Calculated properties

formula  symmetry  system  functional  remark  result  measured
Ni2O8Te3  C2/c  -  r2SCAN  -  shear modulus G 39 GPa; Young's modulus 95 GPa  -
TiNb5C5 (titanium niobium carbide)  C2/m  (010) facet  r2SCAN  -  WF 3.73 eV  -
Cu2ZnGeTe2S2  C2  -  HSE06  -  calculated min. direct gap 1.07 eV; calculated Eg (with SOC) 0.96 eV  -
rhombohedral C60 polymer (carbon)  -  (10-14) facet  r2SCAN+rVV10  -  γ_surf 0.08 J m⁻²  C (graphite, P63/mmc): mean surface energy = 0.11 J/m² (powder)
Ag8Al8OS15  C2  -  r2SCAN  -  E_f -0.98 eV/atom  -
GeIn4S4  Pa-3  -  r2SCAN  -  B0 33 GPa  -
CaSn4Te5 (calcium tin telluride)  I4/mmm  (110) facet  r2SCAN+rVV10  about 0.8 eV more on a face of like energy  electron affinity χ from a semilocal functional 3.56 eV; IE (semilocal DFT) 3.94 eV  -
HfMoN2  R-3m  -  r2SCAN  -  E_f -1.06 eV/atom  -
Ba4CeO6 (barium cerium oxide)  R-3c  -  r2SCAN+rVV10  -  D_calc 6.23 g/cm3; E_hull (compound itself excluded from the hull) 36 meV/atom; cohesive energy 5.85 eV/atom  -
disilicon dinitride oxide (Si2ON2)  Cmc2_1  start: r²SCAN  GW (G0W0@r2SCAN)  -  calculated bandgap 7.71 eV  -
Pd6Ag3Ge (palladium silver germanide)  P2_1/m  -  RPBE  -  E_ads(O) from RPBE 1.31 eV  -
inverse trirutile Cr2WO6  P42/mnm  neutral W vacancy  r2SCAN+U  -  vacancy-induced Δμ_tot 0.00 μ_B  -
CdCu4S8Sn2Zn  C2  -  HSE06  -  calculated bandgap 1.25 eV  -
AlOSb6Zr10  P-31m  -  r2SCAN  -  magnetic moment per atom 0.00 μB per atom  -
Cd2BeTe3 (cadmium beryllium telluride)  Cmc2_1  -  G0W0 with spin-orbit coupling  -  calculated bandgap 2.35 eV  -
AlIr2O6 (aluminum iridium oxide)  P4_2/mnm  -  r2SCAN  -  B0 274 GPa  -
CeSiO  Cmcm  -  r2SCAN  -  mean atomic volume 18.0 Å³/atom  -
Ti-Ta-Mo compound TiTaMo  C2/m  (010) facet  r2SCAN  -  WF 4.62 eV  -
As32Cd7Ge8In16Re  I-42m  -  r2SCAN+rVV10  -  E_f -0.19 eV/atom  -
Zr2InN  P63/mmc  (0001) surface  r2SCAN  on the Zr side of (0001), with the saddle 0.73 eV below the gas  ΔE‡_diss from H2O(g) (r²SCAN) 0.00 eV  -
Cu2Al2Se3S  C2  Mn on Al's site  r2SCAN, against HSE06's band edges  -  acceptor ionization energy 0.19 eV; energy separation between the deepest defect level and the nearest band edge 0.19 eV; defect-related photoluminescence (PL) peak energy 2.19 eV; classical capture barrier height in the configuration coordinate diagram 14.57 eV  -
ScHf4NbSi4  Pm  -  r2SCAN  -  E_f -0.81 eV/atom  -
Li2Ba4Cd3As6  Cmcm  -  r2SCAN  -  D_calc 5.50 g/cm3; E_hull (compound itself excluded from the hull) -17 meV/atom; cohesive energy 3.14 eV/atom  -
Zr-In compound ZrIn  P4/mmm  (211) facet  r2SCAN  -  γ_surf 1.47 J m⁻²  -
6H-perovskite Ba3CoIr2O9  -  -  r2SCAN  -  largest local moment 2.78 μ_B; Js 0.40 T; abs(P(EF)) 100 %; lowest energy among non-FM spin configurations, referenced to FM 20 meV per magnetic atom  -
CaBi2Te4 (calcium bismuth telluride)  R-3m  -  HSE06+D3  -  E_f -0.70 eV/atom  -
V3Ga2C (vanadium gallium carbide)  P4_132  point defect Cl_i  r2SCAN  with one C atom pushed out of its site, with the framework broken  Cl binding energy (one added atom) -5.17 eV  -
Lu-Au-Hg compound Lu2AuHg  Fm-3m  -  r2SCAN  -  mean atomic volume 22.6 Å³/atom  -
Nb2PtTe6  C2/m  (20-1) surface, slab: large  learned potential, on a structure that it relaxed and DFT didn't  -  MLIP adsorption energy of O (MLIP-relaxed structure, no DFT relaxation) 1.61 eV; adsorption energy of OOH predicted by a machine-learned interatomic potential on its own optimized structure, with no DFT optimization 4.68 eV; adsorption energy difference (O minus OOH) from a machine-learning interatomic potential at its own optimized geometry without DFT reoptimization -3.07 eV  -
Y-Ti-Ga compound YTi2Ga4  I4/mmm  -  r2SCAN+rVV10  -  E_f -0.62 eV/atom  -
Hg8Cd7NiO16 (mercury cadmium nickel oxide)  C2/m  -  HSE06  -  E_f -0.71 eV/atom  -
Ag16Cd7Ge8RhSe24Te8  P1  -  r2SCAN+rVV10  -  D_calc 5.91 g/cm3; E_hull (compound itself excluded from the hull) 70 meV/atom; cohesive energy 3.12 eV/atom; Fermi-level density of states 0.00 per eV per atom  -